Within DFT-PBEsol, a (100)-oriented surface of orthorhombic Sc₃RuC₄ [#71] (6.6 Å slab) is found to have a surface energy per unit area of 2.27 J m⁻². A (100)-oriented surface of scrutinyite (PbO₂) (10.1 Å slab) was studied in DFT-PBE (remark: doubtful: it includes the strain energy of another functional's geometry), where its surface energy per unit area equals 1.13 J m⁻². A (112̄0)-oriented surface of hexagonal BaSn₅ [#191] (5.3 Å slab) was studied in DFT-r2SCAN, where its surface energy per unit area equals 0.35 J m⁻². A (0001)-oriented surface of tistarite (Ti₂O₃) (4.6 Å slab) was studied in RPBE, where its surface energy per unit area equals 0.90 J m⁻². Within DFT-PBEsol, a (112̄0)-oriented surface of trigonal InAlPAs [#156] (6.1 Å slab) is found to have a surface energy per unit area of 0.71 J m⁻². Within PET-OMAD-S (machine-learned potential), a (100)-oriented surface of orthorhombic Ga₂AlAs₃ [#44] (10.0 Å slab) is found to have a surface energy per unit area of 0.69 J m⁻². A (110)-oriented surface of monoclinic FeNiP₄ [#10] (7.5 Å slab) was studied in DFT (LDA) (remark: doubtful: it includes the strain energy of another functional's geometry), where its surface energy per unit area equals 1.25 J m⁻². Within EAM (force field), a (001)-oriented surface of tetragonal Au [#139] (5.7 Å slab) is found to have a surface energy per unit area of 1.58 J m⁻². Measurements on Au (Fm-3m) find a mean surface energy of 1.37 J/m² (in ultra high vacuum or helium).